{"compound": "CaY7Ag2GeSi6As3(0001)", "space_group": "#160", "method": "DFT (r2SCAN)", "surface energy [J m-2]": 1.38}
{"compound": "Ni26Bi15S16(010)", "space_group": "#6", "method": "DFT (r2SCAN)", "remark": "on the NiS side of (010), next to Ni", "dissociative adsorption barrier of gas-phase H2 (r2SCAN) [eV]": 0.7, "r2SCAN final-state (FS) energy of H2 split into neighbouring adsorbates [eV]": 0.23, "r2SCAN saddle-point energy for H2 dissociation [eV]": 0.70}
{"compound": "LiNi5Sn3", "space_group": "#63", "method": "DFT (r2SCAN)", "E_f [eV per atom]": -0.11}
{"compound": "α-chromium orthophosphate", "method": "DFT (r2SCAN)", "maximum atomic magnetic moment μ_max [Bohr magnetons]": 2.42, "volume magnetization μ0M [T]": 0.00, "energy of the lowest non-ferromagnetic order relative to the ferromagnetic state [meV per magnetic atom]": -11, "experimental value": "CrPO4 (β, CrVO4 type, Cmcm): ordered moment 2.5 μB (for Cr, neutron diffraction)"}
{"compound": "NaSc6SiBr12", "space_group": "#148", "method": "DFT (r2SCAN)", "magnetic moment [μ_B/atom]": 0.00}
{"compound": "AcGaO3", "space_group": "R-3c", "method": "hybrid DFT (HSE06)", "volume [Å^3/atom]": 12.2}
{"compound": "Na21Sr2O(CN2)11(NH2)", "space_group": "P1", "method": "r²SCAN+rVV10", "ρ [g/cm³]": 2.42, "energy above the lowest-energy combination of other phases [meV per atom]": 34, "cohesive energy [eV per atom]": 4.51}
{"compound": "CsIr3O6", "space_group": "#162", "method": "DFT (r2SCAN)", "ρ [g/cm³]": 7.47, "energy above the lowest-energy combination of other phases [meV per atom]": 83, "cohesive energy [eV per atom]": 4.86, "electronic density of states at the Fermi level N(EF) [per eV per atom]": 0.70}